Computed values

Q: What does MACE-MPA-0 (machine-learned potential) give for FeCoB (Ima2)?
A: The bulk modulus B0 is 239 GPa.